Computed values

crystal, system, theory, remark, result
N on O's site in amorphous InGaZnO4, "at an O site originally bonded to Ga at 1.83 Å, In at 2.11 Å, In at 2.18 Å, In at 2.27 Å", HSE06 (relaxed in HSE06), "a learned potential made the glass; not checked against measurements, and a related check on crystals missed; one site in one model", "ΔE for filling V_O with ½N2 (q = 0 → -1, EF = E_CBM, negative if favorable) 0.09 eV; ΔE for filling V_O with ½N2 (q = +2 → -1, EF = E_CBM, negative if favorable) -0.59 eV"
Cl_O in amorphous In-Ga-Zn-O (In:Ga:Zn = 1:3:2), where the removed O had bonds to Ga (1.84 and 2.01 Å) and Zn (1.98 and 2.16 Å), HISS, a learned potential made the glass; not checked against measurements; one site in one model; a lower form of another sort isn't counted, "ΔE for filling V_O with ½Cl2 (q = 0 → +1, EF = E_CBM, negative if favorable) -0.53 eV; ΔE for filling V_O with ½Cl2 (q = +2 → +1, EF = E_CBM, negative if favorable) -1.06 eV"